Simulation summary

Calculations on rhombohedral LiCu$_3$Se$_3$ (R-3m) with r2SCAN meta-GGA yield a density of 5.64 g/cm3, an energy relative to the most stable decomposition products of 15 meV per atom, a cohesive energy E$_c$ of 3.42 eV/atom and a DOS at the Fermi level of 0.42 per eV per atom.
With r2SCAN+U, we obtain for monoclinic Cs$_3$Ni$_2$O$_5$ (Cm) a density of 4.15 g/cm3 and an energy relative to the most stable decomposition products of 127 meV per atom.
Calculations on tetragonal Pt$_8$Cu$_5$Al$_2$ (I-4) with r2SCAN meta-GGA yield a density of 15.41 g/cm3, a cohesive energy E$_c$ of 5.22 eV/atom and a DOS at the Fermi level of 0.50 per eV per atom.
Experiment gives Al2CrS4 (spinel, Fd-3m) a density of 3.19 g/cm³ (X-ray density). With r2SCAN+rVV10, we obtain for tetragonal Al$_2$CrS$_4$ (P4$_2$/mcm) a density of 2.54 g/cm3, an energy relative to the most stable decomposition products of 73 meV per atom and a cohesive energy E$_c$ of 4.45 eV/atom.
Calculations on trigonal HfW$_2$O$_8$ (P-3m1) with DFT (PBE) yield a density of 5.64 g/cm3, an energy relative to the most stable decomposition products of -1 meV per atom and a cohesive energy E$_c$ of 6.91 eV/atom.
With r2SCAN meta-GGA, we obtain for trigonal K$_2$Al$_2$Sb$_2$O$_7$ (P-3m1) a density of 3.64 g/cm3, an energy relative to the most stable decomposition products of -44 meV per atom and a cohesive energy E$_c$ of 4.94 eV/atom.
When TlCuSe2 (I-42d) is measured, the density is 7.11 g/cm³ (chalcopyrite, L.T.). Calculations on TlCuSe2 (I-42d) with r2SCAN meta-GGA yield a density of 6.88 g/cm3, an energy relative to the most stable decomposition products of -10 meV per atom, a cohesive energy E$_c$ of 3.06 eV/atom and a DOS at the Fermi level of 0.03 per eV per atom.
Calculations on tetragonal Rb$_2$CuFeF$_6$ (I4/mmm) with r2SCAN+U yield a density of 4.60 g/cm3 and an energy relative to the most stable decomposition products of 51 meV per atom.
Calculations on tetragonal Pt$_2$NiAl (P4/mmm) with DFT (PBE) yield a density of 14.25 g/cm3, an energy relative to the most stable decomposition products of -28 meV per atom, a cohesive energy E$_c$ of 5.48 eV/atom and a DOS at the Fermi level of 0.68 per eV per atom.
Calculations on cubic Cs$_2$LiAlCl$_6$ (Fm-3m) with r2SCAN+rVV10 yield a density of 3.41 g/cm3, an energy relative to the most stable decomposition products of 29 meV per atom and a cohesive energy E$_c$ of 3.65 eV/atom.
Calculations on VCr2C2 (Cmcm) with r2SCAN meta-GGA yield a density of 6.18 g/cm3, an energy relative to the most stable decomposition products of 78 meV per atom and a DOS at the Fermi level of 0.60 per eV per atom.
Calculations on tetragonal K$_2$LiFeF$_6$ (P4/mmm) with r2SCAN+U yield a density of 3.25 g/cm3 and an energy relative to the most stable decomposition products of 49 meV per atom.
Calculations on hexagonal LiMgBi (P6$_3$mc) with r2SCAN+rVV10 yield a density of 5.21 g/cm3, an energy relative to the most stable decomposition products of 66 meV per atom and a cohesive energy E$_c$ of 2.45 eV/atom.
With DFT (PBE), we obtain for Li2Pt (P6/mmm) a density of 8.49 g/cm3, an energy relative to the most stable decomposition products of -59 meV per atom, a cohesive energy E$_c$ of 3.46 eV/atom and a DOS at the Fermi level of 0.24 per eV per atom.
Measurements on W3Os (phase not stated) find a density of 19.9 g/cm³ (approximate). Calculations on cubic W$_3$Os (Pm-3n) with DFT (PBE) yield a density of 19.49 g/cm3, an energy relative to the most stable decomposition products of 70 meV per atom, a cohesive energy E$_c$ of 8.35 eV/atom and a DOS at the Fermi level of 0.96 per eV per atom.
Calculations on SrRh6As4 (I4/mmm) with r2SCAN meta-GGA yield a density of 8.73 g/cm3, an energy relative to the most stable decomposition products of -4 meV per atom, a cohesive energy E$_c$ of 4.87 eV/atom and a DOS at the Fermi level of 0.31 per eV per atom.
With r2SCAN+rVV10, we obtain for hexagonal RbTaSe$_3$ (P6$_3$mc) a density of 5.86 g/cm3, an energy relative to the most stable decomposition products of 10 meV per atom and a cohesive energy E$_c$ of 4.57 eV/atom.
As measured, CrF2 (monoclinic, P21/c) has a density of 3.79 g/cm³. Calculations on tetragonal CrF$_2$ (P4$_2$/mnm) with r2SCAN+U yield a density of 3.59 g/cm3.
Experimentally, MgAl2H8 (P-3m1) has a density of 1.1 g/cm³. Calculations on triclinic MgAl$_2$H$_8$ (P1) (non-spin-polarized) with vdW-DF-cx yield a density of 1.32 g/cm3.
Calculations on RuIr2B2 (R3m) with r2SCAN meta-GGA yield a density of 15.08 g/cm3, a cohesive energy E$_c$ of 6.81 eV/atom and a DOS at the Fermi level of 0.56 per eV per atom.
Calculations on MoB2O6 (P2) with r2SCAN meta-GGA yield a density of 3.13 g/cm3, an energy relative to the most stable decomposition products of 41 meV per atom and a cohesive energy E$_c$ of 6.19 eV/atom.
With DFT (PBE), we obtain for vacancy-ordered double perovskite Cs2PbCl6 (Fm-3m) a density of 3.56 g/cm3 and a cohesive energy E$_c$ of 2.83 eV/atom.
With r2SCAN+rVV10, we obtain for Li6PdI8 (Fm-3m) a density of 4.66 g/cm3, an energy relative to the most stable decomposition products of 29 meV per atom and a cohesive energy E$_c$ of 2.84 eV/atom.
With r2SCAN meta-GGA, we obtain for orthorhombic MgMnSe$_2$ (P222$_1$) a density of 4.86 g/cm3, an energy relative to the most stable decomposition products of 33 meV per atom and a cohesive energy E$_c$ of 3.67 eV/atom.